Computed values

r²SCAN predicts that VMn₂Co₃As₃ (space group Amm2) has a V/N of 13.2 Å³ per atom.
HSE06 predicts that AgNiCl₃ (space group R3̄c) has a calculated energy gap of 3.45 eV.
PBE gives CaAl₂Si₂ (space group P3̄m1) a ΔH_f of -0.30 eV atom⁻¹.
DD-r2SCANH with spin-orbit coupling gives Li₃GaB₂O₆ (space group I4̄2d) a calculated energy gap of 9.14 eV.